First-principles data

Compound, Space group, Case, Functional, Remark, Formation energy from competing phases (BEEF-vdW) [meV per atom]
ScCoH₆, #12, compare: mixture, BEEF-vdW against the same mixture, -, 118
U₅N₄S, #166, compare: mixture, BEEF-vdW against the same mixture, -, 44
Y₂Pt₃Zn, #194, compare: mixture, BEEF-vdW against the same mixture, -, 48
Ta₃B₄C, #194, compare: mixture, BEEF-vdW against the same mixture, -, 20
K₂CuSb, #63, compare: mixture, BEEF-vdW against the same mixture, -, -29
Lu₂NBr₂, #164, compare: mixture, BEEF-vdW against the same mixture, -, 66
Ti₃N₄, #12, compare: mixture, BEEF-vdW against the same mixture, -, 87
MgCoSi, Pnma, compare: mixture, BEEF-vdW against the same mixture, -, 22
ScZnGa, #186, compare: mixture, BEEF-vdW against the same mixture, -, -38
Be₃Ga₂B₂S₉, #1, compare: mixture, BEEF-vdW against the same mixture, -, 50
Ta₄BeB₇, #187, compare: mixture, BEEF-vdW against the same mixture, -, 23
NaSeO3, P21/m, compare: mixture, BEEF-vdW against the same mixture, relaxed again to a volume 8% larger than its try's, 37
Ta2Be2C3, R-3m, compare: mixture, BEEF-vdW against the same mixture, -, 19
NaCaAl₄, #216, compare: mixture, BEEF-vdW against the same mixture, -, 49
LiCu₅Si₂, #123, compare: mixture, BEEF-vdW against the same mixture, -, 31
LiCaYF6, P3, compare: mixture, BEEF-vdW against the same mixture, -, 57
Ta3WC3, R3m, compare: mixture, BEEF-vdW against the same mixture, -, 27